crystal, space group, system, method, calculated band gap [eV]
trigonal Bi3SeTe2, "P3m1, #156", uniaxially strained by -3% along [1-100], optB86b-vdW, 0.0